Crystal & Space group & System & Method & Remark & Result \\
\hline
monoclinic V$_2$Ti$_2$CN & Pm, No. 6 & - & DFT-PBEsol & doubtful: it relaxed to a cell whose proportions differ from the given one's by over 8% & density of states within about 0.2 eV of the Fermi energy 0.567 states/eV per atom; G$_{VRH}$ 108.4 GPa; Hill-averaged Young's modulus 279.6 GPa; direction-averaged Drude plasma frequency 2.770 eV; direction-averaged ρλ 16.49 10⁻¹⁶ Ω m²; ν (Hill average) 0.289 \\
cubic Ca$_2$AuP & Fm$\bar{3}$m, No. 225 & lattice fixed to that of Ba$_2$AuP & DFT-r2SCAN & - & calculated minimum direct energy gap 0.497 eV \\
rhombohedral magnesium telluride & R3m, No. 160 & - & DFT-PBEsol & - & lowest Γ-point phonon frequency excluding acoustic modes (imaginary reported as negative) 33.17 cm⁻¹; Tr(κ$_L$)/3 at 300 K 7.744 W/m·K; lattice thermal conductivity κ$_⊥$ (normal to c) at 300 K 7.764 W/m·K; phonon thermal conductivity along the c-axis at 300 K 7.703 W/m·K; mean phonon thermal conductivity κ$_{ph}$ at 300 K, excluding phonon-isotope scattering 7.948 W/m·K \\
tetragonal SrPd$_2$As$_2$ & I4/mmm, No. 139 & - & DFT-r2SCAN & - & average volume per atom 19.9 Å³/atom \\
tetragonal AgHg$_2$GaTe$_4$ & I$\bar{4}$2m, No. 121 & - & HSEsol+SOC & - & calculated minimum direct energy gap 0.188 eV \\
Hf2Ta3VC6 & P-3m1 & - & DFT-PBEsol & - & lowest Γ-point phonon frequency excluding acoustic modes (imaginary reported as negative) 78.71 cm⁻¹ \\
monoclinic Ba$_2$HgO$_2$Cl$_2$ & C2/m, No. 12 & - & DFT-HSE06 & - & calculated band-gap energy 5.09 eV \\
tetragonal K$_2$NaVO$_8$ & I$\bar{4}$2m, No. 121 & - & DFT-PBEsol & doubtful & mean electronic dielectric constant ε$_∞$ 3.035; zero-frequency electronic refractive index (directional average) 1.742 \\
cubic Sc$_6$SiGeC$_2$ & Fm$\bar{3}$m, No. 225 & - & SevenNet-0 (machine-learned potential) & - & transverse elastic wave velocity in the polycrystal 3.041 km/s; Debye temperature from elastic constants 394.2 K \\
tetragonal YIrP$_2$ & I$\bar{4}$m2, No. 119 & lattice fixed to that of YNiP$_2$ & DFT-HSE06 & - & lowest Γ-point phonon frequency excluding acoustic modes (imaginary reported as negative) 137.7 cm⁻¹ \\
rhombohedral ZnRhF$_6$ & R$\bar{3}$, No. 148 & - & HISS & - & maximum site-projected spin moment 0.719 Bohr magnetons \\
ZrTi2CuIn2 & I4/mmm & - & DFT-r2SCAN & - & length of lattice vector a 4.236 Å; unit-cell parameter c 24.53 Å; volumetric mass density 7.246 g/cc; nearest-neighbor distance averaged over all atoms 2.872 Å \\
NiSi2 & Fm-3m & -0.75% biaxial strain in the (110) plane & DFT-HSE06 & - & calculated band-gap energy 0.00 eV \\
RhAsS & P213 & - & DFT-HSE06 & - & calculated minimum direct energy gap 2.297 eV \\
Rh2PtSn & P4/mmm & - & DFT-r2SCAN & - & lowest Γ-point phonon frequency excluding acoustic modes (imaginary reported as negative) 109.2 cm⁻¹; e-ph resistivity at 300 K (I ∥ ab) 21.93 μΩ-cm; phonon contribution to the c-axis resistivity at 300 K 17.00 μΩ-cm; λ 0.429; conduction-electron mean free path at 300 K 5.276 nm \\
rhombohedral InGa$_5$AlSb$_7$ & R3m, No. 160 & - & PET-OMat-S (machine-learned potential) & - & lowest Γ-point phonon frequency excluding acoustic modes (imaginary reported as negative) 23.85 cm⁻¹; Tr(κ$_L$)/3 at 300 K 10.29 W/m·K; lattice thermal conductivity κ$_⊥$ (normal to c) at 300 K 11.41 W/m·K; phonon thermal conductivity along the c-axis at 300 K 8.075 W/m·K; mean phonon thermal conductivity κ$_{ph}$ at 300 K, excluding phonon-isotope scattering 10.42 W/m·K \\